Calculated properties

| Crystal | Space group | Method | Volume [Å³/atom] |
|---|---|---|---|
| Fe2P-type Pt2Ge | P-62m | r2SCAN meta-GGA | 15.5 |
| CsBaI₃ | Cmcm, No. 63 | r²SCAN+rVV10 | 50.6 |
| EuIr₆B₄ | P6/mmm, No. 191 | r2SCAN meta-GGA | 14.2 |
| RbScF₄ | P2₁/m, No. 11 | r²SCAN+rVV10 | 16.0 |